Relaxed structures from a DFT study of Rh(CH2CHCH2)(CO)2 adsorbed on Al/Rh-terminated RhAl(110) precovered with 7.9 H per nm²

They can include metastable forms and reference structures, such as a clean host or a free molecule. Learned potentials proposed many of the starting structures, and made any amorphous part.

A slab (Al32C5H13O2Rh33), relaxed in rev-vdW-DF2 with the first 32 atoms held:
85
Lattice="10.3569 0 0 -3.4523 9.7646 0 0 0 25" pbc="T T F"
Rh 0.863 1.221 6
Al 3.452 1.221 6
Rh 6.042 1.221 6
Al 8.631 1.221 6
Al 0 3.662 6
Rh 2.589 3.662 6
Al 5.178 3.662 6
Rh 7.768 3.662 6
Rh -0.863 6.103 6
Al 1.726 6.103 6
Rh 4.315 6.103 6
Al 6.905 6.103 6
Al -1.726 8.544 6
Rh 0.863 8.544 6
Al 3.452 8.544 6
Rh 6.042 8.544 6
Al 0 0 8.114
Rh 2.589 0 8.114
Al 5.178 0 8.114
Rh 7.768 0 8.114
Rh -0.863 2.441 8.114
Al 1.726 2.441 8.114
Rh 4.315 2.441 8.114
Al 6.905 2.441 8.114
Al -1.726 4.882 8.114
Rh 0.863 4.882 8.114
Al 3.452 4.882 8.114
Rh 6.042 4.882 8.114
Rh -2.589 7.324 8.114
Al 0 7.324 8.114
Rh 2.589 7.324 8.114
Al 5.179 7.324 8.114
Rh 0.877 1.211 10.207
Al 3.442 1.208 10.233
Rh 6.015 1.232 10.221
Al 8.624 1.224 10.232
Rh 2.614 3.646 10.217
Al -0.001 3.664 10.232
Al 5.18 3.661 10.215
Rh 7.753 3.678 10.217
Rh -0.874 6.123 10.224
Al 1.729 6.1 10.237
Rh 4.334 6.089 10.214
Al 6.915 6.116 10.24
Al -1.727 8.543 10.23
Al 3.451 8.547 10.233
Rh 6.055 8.536 10.208
Rh 0.837 8.552 10.226
Al 5.157 0.002 12.343
Al 10.319 0.024 12.325
Rh -0.861 2.44 12.319
Al 1.731 2.446 12.335
Rh 4.316 2.433 12.347
Al 6.898 2.45 12.335
Rh 0.83 4.876 12.316
Al 3.47 4.876 12.343
Rh 6.048 4.882 12.342
Rh 2.606 7.338 12.313
Rh 4.338 9.748 12.321
Rh 2.545 0.031 12.418
Al -1.724 4.888 12.357
Al 0.034 7.299 12.378
Al 5.165 7.327 12.354
Rh 7.729 7.348 12.425
H 2.138 5.825 13.33
H 8.242 1.512 13.357
H 0.375 3.393 13.374
H 3.077 8.805 13.369
H 5.128 1.742 13.601
H 3.456 3.088 13.586
H 6.952 4.347 13.603
H 5.157 5.465 13.587
C 2.31 0.246 14.385
C 7.464 7.465 14.398
Rh -0.898 7.971 14.559
O 2.075 0.995 15.266
O 6.69 7.412 15.286
H 1.312 6.465 15.36
H -0.864 5.339 15.773
H 1.564 8.902 15.771
C 0.52 7.005 15.887
C -0.733 6.381 16.073
C 0.642 8.399 16.07
H -1.434 6.754 16.826
H 0.037 8.918 16.82

A slab (Al32C5H13O2Rh33), relaxed in rev-vdW-DF2 with the first 32 atoms held:
85
Lattice="10.3569 0 0 -3.4523 9.7646 0 0 0 25" pbc="T T F"
Rh 0.863 1.221 6
Al 3.452 1.221 6
Rh 6.042 1.221 6
Al 8.631 1.221 6
Al 0 3.662 6
Rh 2.589 3.662 6
Al 5.178 3.662 6
Rh 7.768 3.662 6
Rh -0.863 6.103 6
Al 1.726 6.103 6
Rh 4.315 6.103 6
Al 6.905 6.103 6
Al -1.726 8.544 6
Rh 0.863 8.544 6
Al 3.452 8.544 6
Rh 6.042 8.544 6
Al 0 0 8.114
Rh 2.589 0 8.114
Al 5.178 0 8.114
Rh 7.768 0 8.114
Rh -0.863 2.441 8.114
Al 1.726 2.441 8.114
Rh 4.315 2.441 8.114
Al 6.905 2.441 8.114
Al -1.726 4.882 8.114
Rh 0.863 4.882 8.114
Al 3.452 4.882 8.114
Rh 6.042 4.882 8.114
Rh -2.589 7.324 8.114
Al 0 7.324 8.114
Rh 2.589 7.324 8.114
Al 5.179 7.324 8.114
Rh 0.865 1.224 10.217
Al 3.438 1.23 10.238
Rh 6.044 1.207 10.215
Al 8.625 1.225 10.233
Al 0 3.679 10.227
Rh 2.602 3.668 10.207
Al 5.184 3.658 10.22
Rh 7.781 3.664 10.215
Rh -0.9 6.133 10.231
Al 1.707 6.117 10.223
Rh 4.313 6.089 10.207
Al 6.891 6.113 10.238
Al 3.435 8.539 10.227
Rh 6.039 8.541 10.216
Al -1.746 8.558 10.229
Rh 0.822 8.568 10.231
Rh 7.716 0.009 12.341
Al 10.255 0.072 12.345
Al 6.905 2.441 12.349
Al 1.72 2.5 12.341
Rh 4.296 2.467 12.338
Rh 9.468 2.487 12.342
Rh 0.835 4.902 12.309
Al 3.399 4.92 12.342
Rh 6.011 4.893 12.337
Rh 2.561 7.343 12.309
Al 5.12 7.31 12.34
Rh 2.5 0.07 12.42
Al 5.099 0.058 12.354
Al 8.55 4.938 12.354
Al -0.003 7.325 12.364
Rh 7.671 7.386 12.418
H -0.467 4.003 13.326
H 4.719 3.987 13.319
H 2.974 8.871 13.327
H 2.075 5.856 13.374
H -0.229 1.728 13.641
H 5.2 9.404 13.64
H 4.875 1.642 13.654
H 6.983 4.624 13.653
C 2.284 0.26 14.382
C 7.416 7.532 14.378
Rh -0.93 7.978 14.541
O 2.042 0.992 15.276
O 6.643 7.521 15.27
H 1.242 6.428 15.364
H -0.959 5.348 15.761
H 1.544 8.859 15.77
C 0.457 6.986 15.882
C -0.81 6.388 16.058
C 0.609 8.378 16.063
H -1.511 6.777 16.801
H 0.01 8.913 16.806

A slab (Al32C5H13O2Rh33), relaxed in rev-vdW-DF2 with the first 32 atoms held:
85
Lattice="10.3569 0 0 -3.4523 9.7646 0 0 0 25" pbc="T T F"
Rh 0.863 1.221 6
Al 3.452 1.221 6
Rh 6.042 1.221 6
Al 8.631 1.221 6
Al 0 3.662 6
Rh 2.589 3.662 6
Al 5.178 3.662 6
Rh 7.768 3.662 6
Rh -0.863 6.103 6
Al 1.726 6.103 6
Rh 4.315 6.103 6
Al 6.905 6.103 6
Al -1.726 8.544 6
Rh 0.863 8.544 6
Al 3.452 8.544 6
Rh 6.042 8.544 6
Al 0 0 8.114
Rh 2.589 0 8.114
Al 5.178 0 8.114
Rh 7.768 0 8.114
Rh -0.863 2.441 8.114
Al 1.726 2.441 8.114
Rh 4.315 2.441 8.114
Al 6.905 2.441 8.114
Al -1.726 4.882 8.114
Rh 0.863 4.882 8.114
Al 3.452 4.882 8.114
Rh 6.042 4.882 8.114
Rh -2.589 7.324 8.114
Al 0 7.324 8.114
Rh 2.589 7.324 8.114
Al 5.179 7.324 8.114
Rh 0.883 1.202 10.201
Al 3.452 1.203 10.233
Rh 6.017 1.23 10.215
Al 8.635 1.222 10.218
Al -0.005 3.654 10.228
Rh 2.592 3.654 10.225
Al 5.171 3.664 10.224
Rh 7.751 3.672 10.208
Rh -0.87 6.118 10.225
Rh 4.329 6.094 10.217
Al 6.913 6.114 10.243
Al -1.718 8.535 10.231
Rh 0.834 8.55 10.225
Rh 6.07 8.524 10.203
Al 3.466 8.56 10.227
Al 1.735 6.106 10.251
Rh 7.848 0.049 12.263
Al 10.347 0.015 12.32
Rh -0.848 2.438 12.305
Al 1.758 2.423 12.322
Rh 4.327 2.42 12.341
Al 6.903 2.447 12.344
Rh 0.887 4.862 12.338
Rh 6.048 4.87 12.34
Al 8.631 4.87 12.318
Rh 2.681 7.381 12.275
Rh 2.571 0.014 12.404
Al 3.446 4.917 12.405
Al 0.08 7.275 12.408
Al 5.178 7.347 12.384
Rh 7.757 7.322 12.429
Al 1.76 9.741 12.368
H 0.421 3.341 13.323
H 8.23 1.522 13.37
H 5.131 1.733 13.599
H 3.468 3.05 13.585
H 6.939 4.317 13.598
H 5.169 5.441 13.594
H 2.347 8.311 13.631
H 0.409 5.648 13.678
C 2.273 0.276 14.353
C 7.482 7.428 14.397
Rh -0.904 8.017 14.583
O 2 1.038 15.213
O 6.706 7.349 15.283
H 1.344 6.631 15.484
H 1.485 9.087 15.824
H -0.803 5.431 15.899
C 0.517 7.152 15.976
C 0.579 8.555 16.117
C -0.715 6.487 16.162
H -0.067 9.07 16.834
H -1.443 6.86 16.888

A slab (Al32C5H13O2Rh33), relaxed in rev-vdW-DF2 with the first 32 atoms held:
85
Lattice="10.3569 0 0 -3.4523 9.7646 0 0 0 25" pbc="T T F"
Rh 0.863 1.221 6
Al 3.452 1.221 6
Rh 6.042 1.221 6
Al 8.631 1.221 6
Al 0 3.662 6
Rh 2.589 3.662 6
Al 5.178 3.662 6
Rh 7.768 3.662 6
Rh -0.863 6.103 6
Al 1.726 6.103 6
Rh 4.315 6.103 6
Al 6.905 6.103 6
Al -1.726 8.544 6
Rh 0.863 8.544 6
Al 3.452 8.544 6
Rh 6.042 8.544 6
Al 0 0 8.114
Rh 2.589 0 8.114
Al 5.178 0 8.114
Rh 7.768 0 8.114
Rh -0.863 2.441 8.114
Al 1.726 2.441 8.114
Rh 4.315 2.441 8.114
Al 6.905 2.441 8.114
Al -1.726 4.882 8.114
Rh 0.863 4.882 8.114
Al 3.452 4.882 8.114
Rh 6.042 4.882 8.114
Rh -2.589 7.324 8.114
Al 0 7.324 8.114
Rh 2.589 7.324 8.114
Al 5.179 7.324 8.114
Rh 0.89 1.202 10.205
Al 3.455 1.208 10.232
Rh 6.041 1.223 10.194
Al 8.633 1.216 10.223
Al -0.008 3.649 10.227
Rh 2.561 3.675 10.197
Al 5.169 3.66 10.219
Rh 7.753 3.665 10.217
Rh -0.862 6.116 10.235
Rh 4.326 6.099 10.232
Al 6.925 6.107 10.234
Al -1.709 8.535 10.233
Rh 0.85 8.543 10.239
Rh 6.067 8.529 10.203
Al 3.461 8.554 10.233
Al 1.733 6.1 10.254
Rh 7.798 0.006 12.317
Al 10.347 0.009 12.309
Al 1.808 2.411 12.326
Rh 4.354 2.425 12.262
Rh 9.501 2.398 12.303
Rh 0.879 4.819 12.347
Rh 6.065 4.863 12.343
Al 8.638 4.858 12.319
Rh 2.647 7.323 12.342
Al 5.23 7.296 12.321
Rh 2.59 0.004 12.43
Al 5.197 0.034 12.352
Al 6.885 2.419 12.395
Al 3.458 4.839 12.419
Al 0.084 7.265 12.432
Rh 7.762 7.331 12.415
H 0.454 3.312 13.311
H 3.931 8.231 13.325
H 8.281 1.503 13.398
H 6.958 4.327 13.606
H 5.16 5.444 13.582
H 1.757 7.718 13.646
H 3.706 2.935 13.684
H 0.216 5.511 13.661
C 2.312 0.269 14.374
C 7.422 7.503 14.367
Rh -0.947 7.984 14.6
O 6.615 7.485 15.23
O 2.046 1.012 15.252
H 1.191 6.47 15.571
H -1.031 5.397 15.908
H 1.462 8.921 15.923
C 0.381 7.041 16.034
C -0.892 6.447 16.176
C 0.517 8.439 16.183
H -1.624 6.86 16.875
H -0.122 8.988 16.879

A slab (Al32C5H13O2Rh33), relaxed in rev-vdW-DF2 with the first 32 atoms held:
85
Lattice="10.3569 0 0 -3.4523 9.7646 0 0 0 25" pbc="T T F"
Rh 0.863 1.221 6
Al 3.452 1.221 6
Rh 6.042 1.221 6
Al 8.631 1.221 6
Al 0 3.662 6
Rh 2.589 3.662 6
Al 5.178 3.662 6
Rh 7.768 3.662 6
Rh -0.863 6.103 6
Al 1.726 6.103 6
Rh 4.315 6.103 6
Al 6.905 6.103 6
Al -1.726 8.544 6
Rh 0.863 8.544 6
Al 3.452 8.544 6
Rh 6.042 8.544 6
Al 0 0 8.114
Rh 2.589 0 8.114
Al 5.178 0 8.114
Rh 7.768 0 8.114
Rh -0.863 2.441 8.114
Al 1.726 2.441 8.114
Rh 4.315 2.441 8.114
Al 6.905 2.441 8.114
Al -1.726 4.882 8.114
Rh 0.863 4.882 8.114
Al 3.452 4.882 8.114
Rh 6.042 4.882 8.114
Rh -2.589 7.324 8.114
Al 0 7.324 8.114
Rh 2.589 7.324 8.114
Al 5.179 7.324 8.114
Rh 0.841 1.228 10.229
Al 3.447 1.218 10.24
Rh 6.034 1.221 10.194
Al 0.001 3.661 10.245
Rh 2.593 3.664 10.193
Al 5.184 3.658 10.236
Rh 7.78 3.659 10.208
Rh -0.873 6.108 10.194
Al 1.724 6.1 10.219
Rh 4.313 6.098 10.202
Al 6.897 6.109 10.234
Rh 0.875 8.529 10.213
Rh 6.049 8.546 10.213
Al -1.738 8.553 10.241
Al 8.634 1.216 10.264
Al 3.465 8.555 10.251
Rh 2.572 0.001 12.328
Rh 7.748 0.047 12.3
Rh 4.317 2.431 12.339
Al 6.904 2.442 12.343
Al 1.736 2.451 12.344
Al -1.731 4.923 12.331
Rh 0.905 4.875 12.314
Rh 6.038 4.872 12.33
Al -0.031 7.337 12.346
Rh 7.751 7.333 12.334
Rh 9.476 2.476 12.422
Al 3.449 4.875 12.355
Rh 2.588 7.337 12.358
Al 5.151 7.331 12.363
Al 1.735 9.745 12.375
Al 10.296 0.012 12.531
H -0.289 4.019 13.336
H 1.343 6.37 13.339
H 3.778 0.985 13.381
H 4.834 3.928 13.389
H 7.244 5.881 13.384
H -2.013 8.735 13.392
H 3.58 7.308 13.679
H 8.978 2.376 14.114
H 6.041 1.236 14.805
Rh 9.06 0.84 14.978
C 0.523 1.168 15.308
C 6.816 0.985 15.527
C 5.559 8.736 15.458
O 1.58 1.407 15.701
H 7.432 3.055 15.73
O 5.556 7.657 15.861
H 6.651 0.057 16.077
C 7.555 2.038 16.114
C 8.597 1.75 17.01
H 9.248 2.554 17.356
H 8.55 0.865 17.646
